Relaxed structures from a DFT study of Mg on Si's site next to a vacancy of Si in SiC (P63mc)

They can include metastable forms and reference structures, such as a clean host or a free molecule. Learned potentials proposed many of the starting structures, and made any amorphous part.

A periodic cell (C80MgSi78), relaxed in HSE06:
159
Lattice="-6.1558 10.6622 0 7.6948 -2.6655 -10.0772 -12.3116 -5.3311 0" pbc="T T T"
Si -3.148 -5.359 -10.066
Si 3.089 0 -10.069
Si 6.141 0.007 -10.07
Si 0.037 5.292 -10.062
Si 1.548 7.978 -10.072
Si -0.108 -5.192 -10.034
Si 4.643 -2.651 -10.04
C -6.161 -5.33 -8.179
C -3.096 -5.336 -8.176
C -7.692 -2.666 -8.188
C -4.621 -2.667 -8.192
C -1.549 -2.681 -8.191
C 4.623 -2.666 -8.168
C -9.231 -0.003 -8.193
C -6.151 0.005 -8.192
C -3.07 -0.005 -8.195
C 0.019 -0.048 -8.202
C 3.085 -0.005 -8.182
C -1.53 2.648 -8.201
C 1.544 2.648 -8.195
C -10.773 2.66 -8.185
C -7.693 2.676 -8.198
C -4.609 2.68 -8.196
C -6.171 5.347 -8.17
C 0.002 5.32 -8.186
C -3.079 5.351 -8.067
C 1.549 -2.68 -7.941
Si -7.691 -0.886 -7.567
Si -4.611 -0.89 -7.57
Si -1.536 -0.904 -7.567
Si -9.229 1.777 -7.564
Si -6.146 1.794 -7.58
Si -3.074 1.78 -7.573
Si 0 1.755 -7.58
Si 3.084 1.775 -7.555
Si -1.556 4.439 -7.568
Si 1.538 4.431 -7.564
Si -4.605 4.462 -7.554
Si 0.005 7.098 -7.551
Si -4.627 -6.226 -7.546
Si -6.156 -3.55 -7.55
Si -3.095 -3.556 -7.545
Si -0.017 -3.558 -7.528
Si 1.556 -0.885 -7.531
Si 4.619 -0.89 -7.542
Si -7.705 4.443 -7.55
Si -3.054 7.083 -7.511
C -7.694 -6.215 -5.653
C -9.23 -3.548 -5.658
C -10.777 -0.896 -5.675
C -7.693 -0.878 -5.679
C -4.612 -0.885 -5.678
C -1.533 -0.896 -5.673
C -12.31 1.774 -5.658
C -9.235 1.779 -5.67
C -6.154 1.8 -5.697
C -3.078 1.781 -5.679
C -0.002 1.763 -5.679
C -10.78 4.444 -5.656
C -7.702 4.444 -5.658
C -4.628 4.449 -5.655
C -1.53 4.432 -5.66
C -6.159 -3.542 -5.648
C -3.098 -3.546 -5.637
C 1.548 -0.876 -5.633
C -6.164 7.105 -5.632
C -3.063 7.122 -5.612
Si -9.243 -0.002 -5.061
Si -6.147 0.029 -5.104
Si -3.07 0.005 -5.067
Si -4.615 2.678 -5.059
Si 1.529 2.659 -5.051
Si -9.225 -5.321 -5.022
Si -6.16 -5.325 -5.031
Si -1.543 -2.668 -5.035
Si -7.698 -2.645 -5.04
Si -4.638 -2.642 -5.007
Si 0 -0.003 -5.037
Si -13.842 2.672 -5.019
Si -10.774 2.666 -5.037
Si -7.694 2.663 -5.047
Si -1.538 2.661 -5.05
Si -9.239 5.329 -5.031
Si -6.159 5.325 -5.026
Si -3.073 5.33 -5.044
Si -0.003 5.324 -5.041
Si -4.61 8 -5.025
C -6.139 0.074 -3.251
C -10.796 -2.672 -3.163
C -9.253 -0.006 -3.18
C -3.066 0.007 -3.186
C -4.609 2.68 -3.176
C -1.544 2.661 -3.156
C -12.318 5.346 -3.154
C -9.23 5.328 -3.153
C -7.692 7.988 -3.154
C -9.221 -5.31 -3.132
C -7.71 -2.622 -3.141
C -4.662 -2.622 -3.053
C -12.314 0 -3.15
C -0.002 -0.005 -3.147
C -13.841 2.675 -3.136
C -10.774 2.67 -3.15
C -7.694 2.652 -3.149
C -6.154 5.323 -3.139
C -3.073 5.332 -3.149
C -4.611 8.001 -3.136
Si -7.695 0.854 -2.575
Si -4.598 0.909 -2.569
Si -10.778 -4.443 -2.518
Si -7.678 -4.402 -2.511
Si -12.327 -1.779 -2.523
Si -9.28 -1.775 -2.528
Si -3.056 -1.758 -2.544
Si -6.232 -1.609 -2.534
Si -13.85 0.893 -2.519
Si -10.777 0.892 -2.528
Si -1.538 0.889 -2.523
Si -9.226 3.54 -2.516
Si -6.149 3.539 -2.527
Si -15.379 3.566 -2.513
Si -12.307 3.568 -2.509
Si -3.077 3.558 -2.526
Si -10.773 6.2 -2.493
Si -7.694 6.21 -2.519
Si -4.611 6.217 -2.517
Si -6.153 8.881 -2.516
C -6.776 -0.989 -0.702
C -7.583 0.459 -0.716
C -4.434 0.969 -0.716
C -10.739 6.074 -0.676
C -9.021 8.99 -0.695
C -10.78 -4.455 -0.623
C -12.345 -1.779 -0.626
C -9.368 -1.808 -0.633
C -13.85 0.89 -0.624
C -10.772 0.883 -0.631
C -1.512 0.896 -0.623
C -9.16 3.437 -0.625
C -6.143 3.505 -0.632
C -15.366 3.58 -0.62
C -12.31 3.552 -0.618
C -3.077 3.559 -0.626
C -7.681 6.191 -0.627
C -4.61 6.211 -0.622
C -13.801 6.326 -0.617
C -6.134 8.872 -0.622
Mg -10.927 8.117 -0.077
Si -9.27 -0.058 -0.01
Si -15.384 0.001 0
Si -12.317 -0.004 -0.004
Si -7.602 2.5 -0.006
Si -16.906 2.665 -0.001
Si -13.839 2.668 -0.002
Si -10.76 2.655 -0.006
Si -12.278 5.347 -0.006
Si -9.217 5.281 -0.013
Si -6.151 5.301 -0.004
Si -15.367 5.373 -0.003

A periodic cell (C80MgSi78, charge -2, net moment 2 μB), relaxed in HSE06:
159
Lattice="-6.1558 10.6622 0 7.6948 -2.6655 -10.0772 -12.3116 -5.3311 0" pbc="T T T"
Si -3.142 -5.351 -10.07
Si 3.093 -0.008 -10.075
Si 6.149 0.01 -10.076
C -6.16 -5.327 -8.181
C -3.097 -5.335 -8.177
C -7.693 -2.665 -8.189
C -4.62 -2.666 -8.193
C -1.547 -2.681 -8.194
C 4.626 -2.668 -8.182
C -9.231 -0.002 -8.193
C -6.152 0.003 -8.192
C -3.07 -0.005 -8.194
C 0.021 -0.043 -8.198
C 3.086 -0.004 -8.185
C -10.772 2.661 -8.186
C -7.693 2.676 -8.198
C -4.614 2.676 -8.195
C -1.532 2.651 -8.199
C 1.54 2.652 -8.197
C -6.171 5.344 -8.185
C -0.002 5.324 -8.193
C -3.088 5.336 -8.039
C 1.553 -2.677 -7.949
Si -6.155 -3.551 -7.551
Si -7.693 -0.886 -7.567
Si -4.61 -0.889 -7.566
Si -1.532 -0.905 -7.568
Si 4.618 -0.9 -7.555
Si -9.23 1.779 -7.566
Si -6.146 1.793 -7.578
Si -3.076 1.784 -7.574
Si -0.004 1.756 -7.582
Si 3.08 1.773 -7.562
Si -7.697 4.449 -7.558
Si -1.565 4.446 -7.57
Si 1.529 4.437 -7.573
Si -4.605 4.465 -7.553
Si -0.003 7.098 -7.56
Si -4.627 -6.226 -7.549
Si -3.089 -3.555 -7.547
Si -0.006 -3.561 -7.542
Si 1.556 -0.892 -7.537
Si -3.056 7.076 -7.526
C -7.695 -6.216 -5.658
C -9.235 -3.551 -5.667
C -6.159 -3.545 -5.655
C -10.777 -0.896 -5.677
C -7.694 -0.883 -5.679
C -4.613 -0.887 -5.678
C -1.534 -0.896 -5.673
C -12.31 1.774 -5.659
C -9.235 1.776 -5.669
C -6.157 1.792 -5.693
C -3.079 1.781 -5.679
C -0.004 1.763 -5.678
C -10.78 4.442 -5.657
C -7.704 4.441 -5.659
C -1.526 4.429 -5.655
C -3.098 -3.547 -5.641
C 1.545 -0.876 -5.634
C -4.638 4.443 -5.648
C -6.166 7.102 -5.638
C -3.062 7.123 -5.614
Si -9.241 -0.006 -5.057
Si -6.147 0.02 -5.087
Si -3.072 0.004 -5.056
Si -4.619 2.675 -5.052
Si 1.528 2.659 -5.052
Si -3.076 5.328 -5.053
Si -9.228 -5.324 -5.027
Si -6.161 -5.325 -5.032
Si -7.701 -2.655 -5.042
Si -1.544 -2.669 -5.028
Si -4.638 -2.645 -4.99
Si -0.002 -0.004 -5.034
Si -13.845 2.67 -5.022
Si -10.775 2.665 -5.037
Si -7.694 2.661 -5.041
Si -1.539 2.662 -5.046
Si -9.24 5.331 -5.027
Si -6.162 5.324 -5.023
Si -0.003 5.324 -5.041
Si -4.612 7.997 -5.031
C -10.796 -2.672 -3.163
C -7.715 -2.641 -3.165
C -9.25 -0.013 -3.178
C -3.069 0.007 -3.188
C -6.142 0.059 -3.24
C -4.612 2.675 -3.171
C -1.544 2.662 -3.154
C -12.318 5.343 -3.157
C -9.235 5.329 -3.15
C -3.075 5.331 -3.151
C -7.698 7.991 -3.155
C -9.226 -5.316 -3.137
C -4.661 -2.623 -3.071
C -12.312 0.001 -3.149
C -0.005 -0.005 -3.146
C -7.695 2.647 -3.146
C -13.84 2.674 -3.137
C -10.771 2.669 -3.149
C -6.159 5.323 -3.136
C -4.615 8 -3.138
Si -7.689 0.839 -2.551
Si -4.599 0.896 -2.551
Si -10.781 -4.445 -2.518
Si -7.68 -4.407 -2.517
Si -12.327 -1.778 -2.521
Si -9.266 -1.784 -2.523
Si -3.063 -1.751 -2.491
Si -6.246 -1.631 -2.49
Si -13.852 0.893 -2.52
Si -10.772 0.89 -2.524
Si -1.545 0.888 -2.512
Si -9.222 3.542 -2.509
Si -6.15 3.536 -2.521
Si -15.382 3.563 -2.514
Si -12.306 3.569 -2.506
Si -3.081 3.555 -2.523
Si -10.778 6.219 -2.481
Si -7.701 6.218 -2.513
Si -4.615 6.217 -2.518
Si -6.162 8.879 -2.508
C -6.648 -1.125 -0.697
C -7.59 0.522 -0.696
C -4.417 0.978 -0.712
C -10.756 6.088 -0.666
C -9.076 8.978 -0.685
C -10.775 -4.451 -0.624
C -12.341 -1.767 -0.625
C -9.366 -1.808 -0.632
C -13.851 0.892 -0.624
C -10.768 0.885 -0.629
C -1.498 0.922 -0.617
C -9.157 3.445 -0.62
C -12.311 3.548 -0.616
C -6.141 3.513 -0.627
C -15.364 3.578 -0.621
C -3.074 3.569 -0.624
C -7.687 6.205 -0.625
C -4.612 6.215 -0.622
C -13.809 6.314 -0.624
C -6.125 8.872 -0.617
Mg -10.922 8.211 -0.06
Si -7.762 -2.507 0
Si -9.249 -0.059 -0.019
Si -15.386 0.003 -0.003
Si -12.311 0.002 -0.006
Si -3.03 -0.016 -0.009
Si -7.593 2.48 -0.008
Si -16.91 2.672 -0.005
Si -13.837 2.669 -0.004
Si -10.754 2.659 -0.008
Si -9.232 5.301 -0.018
Si -6.162 5.31 -0.009
Si -15.361 5.376 -0.009
Si -12.276 5.354 -0.012
Si -7.703 8.005 -0.016
Si -6.149 10.649 -0.003

A periodic cell (C80MgSi78, charge -2, net moment 2 μB), relaxed in HSE06:
159
Lattice="-6.1558 10.6622 0 7.6948 -2.6655 -10.0772 -12.3116 -5.3311 0" pbc="T T T"
Mg -3.078 5.417 -10.057
C 1.356 -2.568 -8.275
C 4.801 -2.568 -8.272
C -6.151 -5.315 -8.186
C -3.088 -5.331 -8.189
C -7.697 -2.666 -8.189
C -4.622 -2.656 -8.192
C -1.56 -2.664 -8.192
C -9.224 -0.002 -8.189
C -6.156 -0.001 -8.19
C -3.077 0.013 -8.189
C -0.005 0.017 -8.188
C 3.076 0.001 -8.192
C -10.752 2.664 -8.19
C -7.691 2.666 -8.194
C -4.62 2.672 -8.189
C -1.537 2.679 -8.185
C 1.541 2.668 -8.19
C -6.168 5.326 -8.19
C 0.014 5.327 -8.184
C -3.078 5.246 -7.979
Si -4.621 -6.223 -7.559
Si -3.089 -3.552 -7.561
Si -0.012 -3.571 -7.564
Si -6.154 -3.546 -7.556
Si -7.692 -0.889 -7.558
Si -4.613 -0.881 -7.56
Si -1.539 -0.885 -7.564
Si 1.542 -0.884 -7.559
Si 4.611 -0.883 -7.559
Si -9.222 1.776 -7.561
Si -6.15 1.782 -7.564
Si -3.077 1.8 -7.561
Si -0.006 1.788 -7.559
Si 3.074 1.775 -7.563
Si -7.697 4.445 -7.565
Si 1.543 4.445 -7.561
Si 0.014 7.092 -7.559
Si -4.632 4.457 -7.506
Si -1.524 4.461 -7.503
C -7.698 -6.225 -5.67
C -9.237 -3.563 -5.67
C -6.156 -3.553 -5.665
C -3.084 -3.554 -5.667
C -10.763 -0.893 -5.661
C -7.694 -0.894 -5.667
C -4.616 -0.888 -5.668
C -1.539 -0.89 -5.67
C 1.541 -0.898 -5.668
C -12.299 1.768 -5.663
C -9.231 1.774 -5.664
C -6.161 1.772 -5.67
C -3.077 1.784 -5.664
C 0.005 1.768 -5.661
C -10.776 4.44 -5.665
C -7.703 4.441 -5.668
C -6.163 7.096 -5.672
C -4.653 4.419 -5.617
C -1.501 4.42 -5.614
C -3.076 7.067 -5.513
Si -3.078 5.289 -5.055
Si -4.625 7.981 -5.064
Si -1.529 7.985 -5.062
Si -6.16 -5.333 -5.041
Si -7.7 -2.672 -5.043
Si -4.618 -2.664 -5.02
Si -1.539 -2.671 -5.047
Si -12.298 -0.005 -5.021
Si -9.229 -0.004 -5.038
Si -6.155 0 -5.044
Si -3.077 0.006 -5.045
Si 0.002 -0.01 -5.043
Si 3.077 -0.01 -5.041
Si -10.769 2.665 -5.037
Si -7.694 2.667 -5.042
Si -4.627 2.655 -5.027
Si -1.529 2.655 -5.027
Si 1.54 2.66 -5.039
Si -9.237 5.332 -5.04
Si -6.168 5.325 -5.023
C -9.236 -5.336 -3.154
C -10.776 -2.668 -3.151
C -7.708 -2.673 -3.171
C -9.234 -0.001 -3.151
C -6.158 0.01 -3.172
C -3.076 0.01 -3.171
C 0.002 -0.006 -3.154
C -13.845 2.662 -3.156
C -7.696 2.671 -3.157
C -12.319 5.33 -3.164
C -9.231 5.334 -3.162
C -7.686 7.991 -3.172
C -4.616 7.991 -3.157
C -4.618 -2.66 -3.14
C -12.302 0.004 -3.137
C -10.769 2.67 -3.148
C -4.619 2.658 -3.142
C -1.536 2.661 -3.144
C -6.162 5.332 -3.139
C -3.077 5.313 -3.142
Si -10.774 -4.446 -2.52
Si -7.693 -4.441 -2.522
Si -12.312 -1.777 -2.514
Si -9.234 -1.781 -2.513
Si -6.18 -1.766 -2.509
Si -3.056 -1.765 -2.509
Si -13.854 0.884 -2.523
Si -10.767 0.895 -2.511
Si -7.694 0.894 -2.523
Si -4.617 0.879 -2.523
Si -1.537 0.887 -2.519
Si -15.387 3.547 -2.527
Si -3.079 3.543 -2.512
Si -12.311 3.56 -2.513
Si -9.23 3.566 -2.511
Si -6.157 3.553 -2.516
Si -10.775 6.213 -2.493
Si -7.702 6.226 -2.516
Si -4.614 6.214 -2.523
Si -6.157 8.877 -2.516
C -6.336 -1.678 -0.706
C -2.896 -1.675 -0.705
C -10.777 6.073 -0.671
C -10.77 -4.441 -0.626
C -12.319 -1.761 -0.622
C -9.276 -1.778 -0.621
C -13.859 0.881 -0.625
C -10.775 0.899 -0.621
C -7.719 0.928 -0.639
C -4.617 0.884 -0.633
C -1.507 0.931 -0.635
C -12.328 3.535 -0.62
C -3.083 3.549 -0.618
C -15.377 3.552 -0.629
C -9.219 3.553 -0.619
C -6.154 3.557 -0.622
C -13.853 6.223 -0.631
C -7.694 6.227 -0.624
C -4.614 6.219 -0.625
C -6.113 8.881 -0.621
Si -13.846 -2.653 0
Si -10.789 -2.662 -0.002
Si -7.701 -2.642 -0.02
Si -12.311 0.01 -0.004
Si -9.235 0.004 -0.007
Si -6.183 -0.007 -0.044
Si -3.049 -0.004 -0.041
Si 0.004 -0.001 -0.007
Si -16.91 2.667 -0.004
Si -13.849 2.658 -0.004
Si -10.769 2.68 -0.004
Si -7.701 2.674 -0.002
Si -4.621 2.651 -0.005
Si -15.38 5.335 -0.009
Si -12.295 5.336 -0.014
Si -9.255 5.343 -0.011
Si -6.163 5.337 -0.006
Si -3.082 5.325 -0.003
Si -7.688 8.022 -0.016
